{"compound": "SrCa2LaRu", "space_group": "P4/mmm", "system": "neutral La-on-Ru antisite, 30-atom cell", "method": "HSE06", "density of states within about 0.4 eV of the Fermi level [states/eV per atom]": 0.697}
{"compound": "CsCl-type RuSi", "space_group": "Pm-3m, No. 221", "system": "Pt dopant on a Si site (Pt_Si), 1 in every 16 substituted", "method": "HISS", "density of states within about 0.4 eV of the Fermi level [states/eV per atom]": 0.157}
{"compound": "tetragonal Ru4Zn2GaGe", "space_group": "P4/mmm, No. 123", "system": "Al dopant on a Ge site (Al_Ge), 1 in every 4 substituted", "method": "rev-vdW-DF2", "density of states within about 0.4 eV of the Fermi level [states/eV per atom]": 1.029}
{"compound": "tetragonal K2AuBr4", "space_group": "P4/mmm, No. 123", "system": "neutral Au antisite on the Br site (Au_Br), 28-atom host supercell", "method": "r²SCAN+SOC", "density of states within about 0.4 eV of the Fermi level [states/eV per atom]": 0.179}
{"compound": "Sc4AgCu2Al", "space_group": "R-3m", "method": "HSE06", "density of states within about 0.4 eV of the Fermi level [states/eV per atom]": 0.559}
{"compound": "tetragonal VPd5As", "space_group": "P4/mmm, No. 123", "system": "neutral Pd monovacancy (v_Pd) (12-fold site), 28-atom host supercell", "method": "PBEsol", "density of states within about 0.4 eV of the Fermi level [states/eV per atom]": 0.801, "spin polarisation near the Fermi level [%]": 57.91, "largest spin moment on one atom [μB]": 1.567}
{"compound": "tetragonal Sr2CoAuN", "space_group": "P4/mmm, No. 123", "system": "neutral Co monovacancy (V_Co), 30-atom host supercell", "method": "r2SCAN", "remark": "doubtful: the cells may be in different spin or electronic states, so their differences needn't come from the stated change", "density of states within about 0.4 eV of the Fermi level [states/eV per atom]": 0.375}
{"compound": "cubic MnCu2Ga", "space_group": "Fm-3m, No. 225", "system": "Co dopant on a Mn site (Co_Mn), 1 in every 8 substituted", "method": "PBEsol", "density of states within about 0.4 eV of the Fermi level [states/eV per atom]": 0.453, "spin polarisation near the Fermi level [%]": -26.46, "net spin moment of the cell [μB]": 25.95, "largest spin moment on one atom [μB]": 3.479}
{"compound": "rhombohedral Ca4RhAu3", "space_group": "R-3m, No. 166", "method": "r2SCAN", "density of states within about 0.4 eV of the Fermi level [states/eV per atom]": 0.462}
{"compound": "NiAs-type AlP", "space_group": "P63/mmc, No. 194", "system": "Pd dopant on an Al site (Pd_Al), 1 in every 24 substituted", "method": "PBEsol", "density of states within about 0.4 eV of the Fermi level [states/eV per atom]": 0.188}
{"compound": "hexagonal W2Cr2CN3", "space_group": "P-6m2, No. 187", "system": "neutral C monovacancy (V_C), 32-atom host supercell", "method": "HSEsol", "density of states within about 0.4 eV of the Fermi level [states/eV per atom]": 0.372}
{"compound": "trigonal Sr2Au6Ge3", "space_group": "P31m, No. 157", "system": "neutral Au monovacancy (V_Au) (10-fold site), 33-atom host supercell", "method": "r²SCAN+SOC", "density of states within about 0.4 eV of the Fermi level [states/eV per atom]": 0.393}
{"compound": "monoclinic Cu2I3", "space_group": "Cc, No. 9", "system": "Hg dopant on a Cu site (Hg_Cu) (site 2 of 2), 1 in every 12 substituted", "method": "r²SCAN+SOC", "density of states within about 0.4 eV of the Fermi level [states/eV per atom]": 0.738}
{"compound": "orthorhombic Co4AsSb3", "space_group": "Pmm2, No. 25", "system": "Bi dopant on an As site (Bi_As), 1 in every 4 substituted", "method": "r2SCAN", "density of states within about 0.4 eV of the Fermi level [states/eV per atom]": 0.670}
{"compound": "Zr2TiTe6", "system": "atomically thin sheet", "method": "BEEF-vdW", "remark": "doubtful", "density of states within about 0.4 eV of the Fermi level [states/eV per atom]": 0.351}
{"compound": "Ba2AuSb", "space_group": "P4/mmm", "method": "vdW-DF3-opt1", "density of states within about 0.4 eV of the Fermi level [states/eV per atom]": 0.393}